Computed values

- Zr-doped Cu (0.39% Zr, grain size d = 30 nm, Σ5(310) GBs): PBE activation energy for self-diffusion in the solute-decorated grain boundary 1.36 eV, segregation energy E$_{seg}$ -1.80 eV
- Ag-doped Cu (0.102% Ag, grain size d = 80 nm, Σ5(310) GBs): PBE activation energy for self-diffusion in the solute-decorated grain boundary 1.13 eV, segregation energy E$_{seg}$ -0.681 eV